At the DFT-PBE level, wurtzite indium phosphide (P6₃mc) (+2.25% shear, axes [112̄0] and [11̄00]) shows a nearest-neighbor distance averaged over all atoms of 2.572 Å, a smallest first-neighbour distance of phosphorus of 2.572 Å and a maximum distance from P to its first-shell neighbors of 2.586 Å.
At the DFT-PBEsol level, tetragonal Mg₂ZnO₃ (I4/mmm) (ε = +1.6% along [100], all other strain components zero) shows a nearest-neighbor distance averaged over all atoms of 2.107 Å, a smallest first-neighbour distance of oxygen of 2.097 Å and a maximum distance from O to its first-shell neighbors of 2.136 Å.
According to DFT-PBE, a sheet of Sn₄S₅Te₂Se (+1% equibiaxial in-plane strain) has a nearest-neighbor distance averaged over all atoms of 2.677 Å, a vertical distance between the top and bottom atoms of 3.542 Å, a smallest first-neighbour distance of sulfur of 2.594 Å and a maximum distance from S to its first-shell neighbors of 2.666 Å.
According to DFT-PBE, tetragonal Sr₂PtSeO₆ (I4/m) (in the Sr₂PtTeO₆ lattice) has a nearest-neighbor distance averaged over all atoms of 2.180 Å and a mean Se-site bond distance (CN = 6) of 2.062 Å.